Calculations on a two-dimensional (2D) nanosheet of Sn3Ge2S2Se8 [Cm] (1 monolayer) with r2SCAN+rVV10 yield a calculated Eg of 0.63 eV.
Calculations on a sheet of ZrNbSe4 [P2/m] (1 layer) with r2SCAN meta-GGA yield a calculated Eg of 0.00 eV.
With HSE06 hybrid DFT, we obtain for LaSb2O4I [P4/mmm] a calculated Eg of 1.25 eV.
With WC, we obtain for AuAl8(100) [I4/mmm] (8.5 Å thick) a calculated Eg of 0.00 eV.
Calculations on cadmium diarsenide [P21/c] with HSE06 hybrid DFT yield a calculated Eg of 0.66 eV. In the lab, CdAs2 (I4122) shows a band gap of 1.0 eV (approximate value, crystalline).
Calculations on FeCo4Ni2 [Cm] with r2SCAN meta-GGA yield a calculated Eg of 0.00 eV.
With rev-vdW-DF2, we obtain for Lu2CCl2 [C2/m] a calculated Eg of 0.87 eV.
Calculations on the (001) surface of CdSe [P42/mnm] (10.8 Å film) with DFT (PBEsol) yield a calculated Eg of 1.21 eV. Experiment gives bulk CdSe (hexagonal, point group 6mm) a band gap of 1.67 eV (single crystal, 298 K, direct).